Computed values

Rh6ZnGa5 (Cmmm) | r²SCAN (remark: metallic, and in good metals electrons carry most of the heat) | bulk over shear modulus 2.28 | longitudinal sound speed 5.63 km/s | transverse sound speed 2.96 km/s | mean sound speed 3.31 km/s | Debye temperature 414 K | minimum lattice thermal conductivity 1.1 W/(m K)
GdAg2 (I4/mmm) | r²SCAN (remark: metallic, and in good metals electrons carry most of the heat) | bulk over shear modulus 2.77 | longitudinal sound speed 3.51 km/s | transverse sound speed 1.73 km/s | mean sound speed 1.94 km/s | Debye temperature 207 K | minimum lattice thermal conductivity 0.50 W/(m K)
Ti4GeSiN2 (P-6m2) | r²SCAN (remark: metallic, and in good metals electrons carry most of the heat) | bulk over shear modulus 1.71 | longitudinal sound speed 7.88 km/s | transverse sound speed 4.51 km/s | mean sound speed 5.01 km/s | Debye temperature 644 K | minimum lattice thermal conductivity 1.7 W/(m K)
GeF4 (I-43m) | r2SCAN+rVV10 | bulk over shear modulus 2.83 | longitudinal sound speed 2.51 km/s | transverse sound speed 1.23 km/s | mean sound speed 1.38 km/s | Debye temperature 168 K | minimum lattice thermal conductivity 0.46 W/(m K)